With ωB97M-V/SMD//B3LYP-D4 with no outer waters, we obtain for Al(C<sub>6</sub>H<sub>4</sub>O<sub>2</sub>)<sub>3</sub>³⁻ (aq) (octahedral, singlet, ligand bound by 6 phenolic O; ligand, in any protonation state: catecholate) an Al–ligand phenolic O Wiberg bond index of 0.41.
With ωB97M-V/SMD//B3LYP-D4 with no outer waters, we obtain for [Al(C<sub>9</sub>H<sub>6</sub>NO)(H<sub>2</sub>O)<sub>4</sub>]²⁺ in aqueous solution (octahedral, singlet, ligand bound by 1 phenolic O and 1 ring N; ligand, in any protonation state: 8-hydroxyquinolinate) an Al–ligand phenolic O Wiberg bond index of 0.48, an Al–ligand Wiberg bond order (ring N donor) of 0.39, a minimum Al–water Wiberg bond order of 0.35 and a maximum Al–OH₂ Wiberg bond index of 0.37.